First-principles data

DFT-PBEsol predicts that BaOsGeO6 in P-31c has a ΔE vs. P312 order of -0.375 meV per atom.

PBEsol0 gives trigonal CaRbSbBr6 in P-31c (remark: doubtful: it includes the strain energy of another functional's geometry) a ΔE vs. P312 order of -0.264 meV per atom.

DFT-HSE06 gives SrSbAsO6 in P-31m (remark: doubtful: it includes the strain energy of another functional's geometry) a ΔE vs. P312 order of 32.36 meV per atom.

DFT (LDA) predicts that trigonal cesium tin bismuth bromide CsSnBiBr6 in P-31m (remark: doubtful: it includes the strain energy of another functional's geometry) has a ΔE vs. P312 order of 53.53 meV per atom.

TM predicts that trigonal TiCdTeO6 in P-31m (remark: doubtful: it includes the strain energy of another functional's geometry) has a ΔE vs. P312 order of 198.0 meV per atom.

DFT (LDA) predicts that trigonal CuSrO6I in P-31c (remark: doubtful: it includes the strain energy of another functional's geometry) has a ΔE vs. P312 order of -0.101 meV per atom.

WC gives trigonal CuBaO6I in P-31m (remark: doubtful: it includes the strain energy of another functional's geometry) a ΔE vs. P312 order of 200.1 meV per atom.

r2SCAN-L gives BaIrRhO6 in P-31c (remark: doubtful: it includes the strain energy of another functional's geometry) a ΔE vs. P312 order of -0.290 meV per atom.

DFT-r2SCAN gives trigonal CsGeBiI6 in P-31c a ΔE vs. P312 order of -0.006 meV per atom.

r2SCAN-L gives RuCoPbO6 in P-31c (remark: doubtful: it includes the strain energy of another functional's geometry) a ΔE vs. P312 order of -0.513 meV per atom.

MS2 gives trigonal MgTlSbBr6 in P-31m (remark: doubtful: it includes the strain energy of another functional's geometry) a ΔE vs. P312 order of 38.23 meV per atom.

PBEsol+SOC gives trigonal CuSrTeO6 in P-31m (remark: doubtful: it includes the strain energy of another functional's geometry) a ΔE vs. P312 order of 231.7 meV per atom.